First-principles data

DFT (r2SCAN) predicts that Mo2CoIr [Pmm2] has an average QTAIM atomic volume of Mo of 13.4 Å3, an average QTAIM atomic volume of Co of 12.1 Å3 and an average QTAIM atomic volume of Ir of 17.3 Å3.

r2SCAN+rVV10 gives Sr2LaGaO [P4/mmm] a La 5d electron count per atom (filled states) of 2.1, a La 5d-band center vs. EF (occupied states) of -1.87 eV, a La 4f electron count per atom (filled states) of 0.2, a La 4f-band center vs. EF (occupied states) of -2.37 eV, a Ga 4s electron count per atom (filled states) of 1.4 and a Ga 4s-band center vs. EF (occupied states) of -5.39 eV.